Calculated properties

Mn6GaSnC2 (P4/mmm); LDA; average volume per atom 10.8 Å^3/atom